Simulation summary

With DFT (PBEsol), we obtain for tetragonal lead titanate (+4.5% uniaxial strain along [110], other dimensions held) (remark: doubtful) a shortest distance from Ti to its first shell of neighbours of 1.761 Å.
With DFT (PBEsol), we obtain for HfZrTi2O8 (Pm) a shortest distance from Ti to its first shell of neighbours of 1.780 Å and a longest distance from Ti to its first shell of neighbours of 1.976 Å.
With DFT (PBEsol), we obtain for ordered Hf<sub>0.5</sub>Ti<sub>0.5</sub>N (C2/m, monoclinic) a shortest distance from Ti to its first shell of neighbours of 2.120 Å and a longest distance from Ti to its first shell of neighbours of 2.249 Å.
Calculations on Hf2NbTi3C6 (C2/m) with DFT (r2SCAN) yield a shortest distance from Ti to its first shell of neighbours of 2.192 Å and a longest distance from Ti to its first shell of neighbours of 2.227 Å.
Calculations on SnTi<sub>2</sub>Pb<sub>3</sub>O<sub>9</sub> (Pm, monoclinic) with DFT (PBEsol) yield a shortest distance from Ti to its first shell of neighbours of 1.781 Å and a longest distance from Ti to its first shell of neighbours of 2.242 Å.
With DFT (PBEsol), we obtain for TiNb2N3 (P4/mmm) (+1.12% shear strain between [110] and [001]) (remark: doubtful: the cell may not be fully relaxed) a shortest distance from Ti to its first shell of neighbours of 2.126 Å.
Calculations on CrW<sub>2</sub>Ta<sub>2</sub>Ti (C2/m, monoclinic) with DFT (PBEsol) yield a shortest distance from Ti to its first shell of neighbours of 2.534 Å and a longest distance from Ti to its first shell of neighbours of 2.603 Å.
With r2SCAN+D3(BJ), we obtain for titanium tetrabromide (TiBr<sub>4</sub>) (C2/c, monoclinic) a shortest distance from Ti to its first shell of neighbours of 2.343 Å and a longest distance from Ti to its first shell of neighbours of 2.726 Å.
With DFT (PBEsol), we obtain for Ti<sub>3</sub>NbO<sub>8</sub> (C2/m, monoclinic) a shortest distance from Ti to its first shell of neighbours of 1.958 Å and a longest distance from Ti to its first shell of neighbours of 1.996 Å.
With DFT (PBEsol), we obtain for NiTiGeSi (Pm, monoclinic) a shortest distance from Ti to its first shell of neighbours of 2.566 Å and a longest distance from Ti to its first shell of neighbours of 3.250 Å.
Calculations on PdPtTi<sub>2</sub>Si<sub>4</sub> (Pm, monoclinic) with DFT (PBE) yield a shortest distance from Ti to its first shell of neighbours of 2.545 Å and a longest distance from Ti to its first shell of neighbours of 3.024 Å.
With DFT (PBE), we obtain for TaNb<sub>2</sub>TiC<sub>4</sub> (P2/m, monoclinic) a shortest distance from Ti to its first shell of neighbours of 2.203 Å and a longest distance from Ti to its first shell of neighbours of 2.206 Å.
With DFT (r2SCAN), we obtain for TiNbMo4 (P2/m) a shortest distance from Ti to its first shell of neighbours of 2.724 Å and a longest distance from Ti to its first shell of neighbours of 3.150 Å.
Calculations on TiGeSi (C2/c, monoclinic) with DFT (PBE) yield a shortest distance from Ti to its first shell of neighbours of 2.595 Å and a longest distance from Ti to its first shell of neighbours of 2.871 Å.
With DFT (PBE), we obtain for ordered Zr<sub>0.25</sub>Ti<sub>0.75</sub>N (C2/m, monoclinic) a shortest distance from Ti to its first shell of neighbours of 2.078 Å and a longest distance from Ti to its first shell of neighbours of 2.239 Å.
Calculations on Ti2GeSi3 (C2) with DFT (PBEsol) yield a shortest distance from Ti to its first shell of neighbours of 2.552 Å and a longest distance from Ti to its first shell of neighbours of 2.799 Å.
Calculations on ordered Zr<sub>0.25</sub>Ti<sub>0.75</sub>Si (Pm, monoclinic) with DFT (r2SCAN) yield a shortest distance from Ti to its first shell of neighbours of 2.567 Å and a longest distance from Ti to its first shell of neighbours of 2.850 Å.
With DFT (PBEsol), we obtain for strontium titanate (SrTiO<sub>3</sub>) (P4mm, tetragonal) (at 3 GPa) (remark: doubtful) a shortest distance from Ti to its first shell of neighbours of 1.923 Å.
With DFT (PBE), we obtain for titanium orthosilicate (TiSiO<sub>4</sub>) (C2, monoclinic) a shortest distance from Ti to its first shell of neighbours of 1.812 Å and a longest distance from Ti to its first shell of neighbours of 1.817 Å.
With DFT (r2SCAN), we obtain for ordered Zr<sub>0.5</sub>Ti<sub>0.5</sub>Nb<sub>2</sub>N<sub>3</sub> (C2, monoclinic) a shortest distance from Ti to its first shell of neighbours of 2.125 Å and a longest distance from Ti to its first shell of neighbours of 2.158 Å.
Calculations on CuW<sub>2</sub>Ti<sub>2</sub> (Cm, monoclinic) with DFT (PBEsol) yield a shortest distance from Ti to its first shell of neighbours of 2.667 Å and a longest distance from Ti to its first shell of neighbours of 3.235 Å.
With DFT (r2SCAN), we obtain for TiTa<sub>5</sub>C<sub>6</sub> (C2/m, monoclinic) a shortest distance from Ti to its first shell of neighbours of 2.207 Å and a longest distance from Ti to its first shell of neighbours of 2.212 Å.
With DFT (PBEsol), we obtain for NbW<sub>2</sub>TiO<sub>8</sub> (P2/m, monoclinic) a shortest distance from Ti to its first shell of neighbours of 1.955 Å and a longest distance from Ti to its first shell of neighbours of 2.003 Å.
With DFT (PBE), we obtain for VTiGeSi<sub>3</sub> (C2, monoclinic) a shortest distance from Ti to its first shell of neighbours of 2.542 Å and a longest distance from Ti to its first shell of neighbours of 2.816 Å.